SnCuP in P-62m
functional: PET-OMAD-S (machine-learned potential)
remark: without LO-TO splitting
maximum zone-center phonon frequency (no LO-TO splitting): 252 cm⁻¹

Ta₇Pt in I4/mmm, uniaxially strained by -1% along [100]
functional: r2SCAN
remark: without LO-TO splitting
maximum zone-center phonon frequency (no LO-TO splitting): 192 cm⁻¹

Mo₂IrNi in P4/mmm
functional: r2SCAN
remark: without LO-TO splitting
maximum zone-center phonon frequency (no LO-TO splitting): 221 cm⁻¹

Pb₅S₄Te in R3̄m, +2% biaxial strain parallel to (112̄0), zero out-of-plane strain
functional: r2SCAN
remark: without LO-TO splitting
maximum zone-center phonon frequency (no LO-TO splitting): 220 cm⁻¹